Compound, Space group, System, lab value, Method, Remark, Result
Rh5Sn(010), C2/m, 3.9 Å thick film, -, PBEsol, -, density of states within about 0.2 eV of the Fermi level 2.027 states/eV per atom
CsAuSe2S(001), C2/c, 14.1 Å thick film, -, optB88-vdW, -, electron affinity 3.4 eV
TaNb2As, I-4, "(110) surface, 14.5 Å film", -, BEEF-vdW, doubtful: it includes the strain energy of another functional's geometry, surface energy 1.8 J/m²
Ba2Au3InGa4, P-4m2, "neutral Ga_Au defect (4-fold site), supercell size: 30 atoms", -, HSE06, -, density of states within about 0.4 eV of the Fermi level 0.400 states/eV per atom
WC-type molybdenum monocarbide, -, "Pb_Mo defect, site fraction 1/18", -, r2SCAN, -, substitution energy 7.3 eV
ordered MoSe0.75Te1.25, Pm, "neutral V_Te defect (site 5 of 5), supercell size: 24 atoms", -, LDA, -, computed gap between filled and empty levels 0.177 eV
3R-LaCuO2, -, "Lu_La defect, site fraction 1/8", -, optB88-vdW, -, computed widest gap near the Fermi level 2.481 eV; computed gap between filled and empty levels 2.481 eV
MgRu2Ge2, P4/mbm, "neutral Mg_Ru defect, supercell size: 30 atoms", -, HSE06, -, density of states within about 0.4 eV of the Fermi level 0.236 states/eV per atom
UReB4(010), Cmmm, 9.3 Å thick film, -, LDA+SOC, -, work function 3.5 eV
cadmium diarsenide, I4_122, -, band gap = 1.0 eV (298 K), HSE12s, -, computed widest gap near the Fermi level 0.935 eV; computed gap between filled and empty levels 0.935 eV
Ca2Hf3O8(110), C2/m, 5.5 Å thick film, -, GW (G0W0 from r²SCAN), -, computed band gap 6.0 eV
SnGeBi4Te8, Cm, "2D sheet, 1-layer-thick film", -, MACE-MPA-0+D3(BJ) (machine-learned potential), -, cleavage energy 0.5 J/m²
Ca5Cu2In, Fmmm, "neutral In_Ca defect (14-fold site), supercell size: 32 atoms", -, r2SCAN, -, mean outward shift of the defect site's first shell of neighbours -0.086 Å; largest shift of a host atom 0.208 Å
Zn4Sb3PI4, Cm, -, -, PBE0, -, onset of strong absorption (10 per μm) 3.113 eV; reflectance at 589 nm 24.10 %; refractive index at 589 nm 2.925; extinction coefficient at 589 nm 0.107; refractive index at 193 nm 2.003; extinction coefficient at 193 nm 2.098
ScTaCr4, F-43m, "Ti substituting for Sc, 1 in 4", -, PBEsol, -, substitution energy -0.7 eV
Cu2HgGeSTe3, Cm, -, -, PET-MAD-S 1.6 (machine-learned potential), -, formation energy -0.2 eV per atom